| Crystal | Space group | Case | Method | Remark | Result |
|---|---|---|---|---|---|
| trigonal WMn2Ba3O9 | P-3m1, #164 | Mg-for-Mn substitution, 1 in 4 | TASK | - | total spin magnetic moment of the cell 11 μ_B; largest atomic spin magnetic moment 4.107 μ_B |
| tetragonal GaAuSr4 | P4/mmm, #123 | - | PBEsol | - | volume 35.2 A^3/atom |
| trigonal NaKTeBr6 | P312, #149 | neutral Br monovacancy, 27-atom cell, from the pure elements | PET-OMat-S (machine-learned potential) | - | ΔE_f 1.52 eV |
| 1T-titanium diselenide | - | C-for-Se substitution, 1 in 18 | vdW-DF-cx | - | DOS within ~0.4 eV of E_F 0.274 states/eV per atom |
| Ag4CdGe2S7 | Cc | Cl substituting for S (site 6 of 7), 1 in 14 | PBEsol | - | substitution energy E_sub 0.19 eV |
| monoclinic ScSbS3 | C2/m, #12 | - | rev-vdW-DF2 | - | calculated band-gap energy 0.46 eV |
| monoclinic Sn3Zr2S3Se7 | Cm, #8 | nanosheet, 1 layer | HSE06+D3(BJ) | doubtful: this k-mesh is coarse for a metal | IP 6.47 eV |
| rhombohedral Cu3NiMg2 | R-3m, #166 | Al-for-Mg substitution, 1 in 8 | BLYP | - | DOS within ~0.4 eV of E_F 0.372 states/eV per atom |
| In6PAsSb4 | P1 | Te substituting for Sb (site 3 of 4), 1 in 8 | r2SCAN+D3(BJ) | doubtful: it includes the strain energy of another functional's geometry | substitution energy E_sub 0.03 eV |
| (1 1 0) orthorhombic PbClBr surface | Pnma, #62 | 3.9 Å film | BLYP | - | IP 6.72 eV |
| tetragonal AlCo4Ti5 | P4/mmm, #123 | - | MACE-MPA-0 (machine-learned potential) | - | bulk modulus B_0 153 GPa |
| Ba2Au3Ge | Pmm2 | neutral Ge-on-Au antisite (next to 1 Au and 2 Ge), 24-atom cell, from the pure elements | MACE-MPA-0 (machine-learned potential) | - | ΔE_f 0.40 eV |
| Cs4K3RbCd8Sb4As4 | P1 | - | MACE-MPA-0 (machine-learned potential) | - | ΔE_mix vs. P1 CsRbCd2SbAs and P1 CsKCd2SbAs -0.405 meV/atom |
| (1 1 0) orthorhombic Sr2GeN2 surface | Cmce, #64 | 9.7 Å film | GAM | - | electron affinity 2.11 eV |
| BaLaAl2Ge2 | P-3m1 | (11-20) surface, 4.3 Å film | PET-OMAD-S (machine-learned potential) | - | surface formation energy 0.85 J m⁻² |
| monoclinic AgYCaS3 | P21/m, #11 | - | LDA | - | reciprocal of the direction-averaged inverse hole effective mass 0.486 mₑ |
| (0 1 0) orthorhombic PdHfSi2 surface | Pmc21, #26 | 13.9 Å film | r2SCAN | - | workfunction 3.42 eV |
| rhombohedral Ba3WO6 (tribarium tungstate) | R-3, #148 | - | r2SCAN | - | bulk modulus B_0 88 GPa |
| Ca6Zn5Sn | Immm | (001) surface, 7.7 Å film | r2SCAN+D3(BJ) | - | workfunction 3.18 eV |
| (11-20) trigonal BiSnIn2Au surface | P3m1, #156 | 6.8 Å film | PBEsol | - | DOS within ~0.2 eV of E_F 0.396 states/eV per atom |
| tetragonal Au4ScCa | P4/mmm, #123 | Li-for-Au substitution (next to 5 Au, 4 Ca and 1 Sc), 1 in 16 | r2SCAN | - | substitution energy E_sub 0.42 eV |
| monoclinic Ru4Ge3Si3 | C2, #5 | neutral Si monovacancy (8-fold site), 40-atom cell | HSE06 | - | calculated max. energy gap near E_F 0.427 eV |
| Cs2In2As2O | C2/m | (010) surface, 10.8 Å film | r2SCAN+rVV10+SOC | - | calculated direct band gap 1.184 eV |
| (11-20) hexagonal NaBC surface | P63/mmc, #194 | 8.4 Å film | optB88-vdW | - | calculated band-gap energy 1.30 eV |
| tetragonal NiAl2O4 (nickel aluminate) | I41/amd, #141 | Ti-for-Ni substitution, 1 in 4 | PBEsol | - | DOS within ~0.4 eV of E_F 0.425 states/eV per atom; largest atomic spin magnetic moment 1.263 μ_B |
| (1 0 0) tetragonal Cs3H2F surface | I4/mmm, #139 | 4.3 Å film | PET-MAD-S 1.6 (machine-learned potential) | - | surface formation energy 0.20 J m⁻² |
| cubic Rh7Sc4Ge6 | Im-3m, #229 | Bi-for-Ge substitution, 16.7% Bi | PBEsol | - | DOS within ~0.4 eV of E_F 0.403 states/eV per atom |
| tetragonal GaPd12Sb3 | P4/mmm, #123 | neutral Pd antisite on the Sb site (site 2 of 2), 32-atom cell, from the pure elements | r2SCAN+rVV10 | doubtful: it includes the strain energy of another functional's geometry | ΔE_f 1.14 eV |
| orthorhombic NbZrSb | Pnma, #62 | neutral Sb monovacancy, 24-atom cell | SOGGA11 | - | DOS within ~0.4 eV of E_F 0.633 states/eV per atom |
| (0 1 0) orthorhombic Al2Sr3Ge2 surface | Immm, #71 | 4.8 Å film | r2SCAN | - | workfunction 2.61 eV |
| tetragonal PtRh2Ru | I4/mmm, #139 | Zn-for-Pt substitution, 20% Zn | HSE06 | - | DOS within ~0.4 eV of E_F 0.744 states/eV per atom |
| (11-20) rhombohedral La2PAs surface | R-3m, #166 | 4.3 Å film | HSEsol | doubtful: this k-mesh is coarse for a metal | electron affinity 2.42 eV |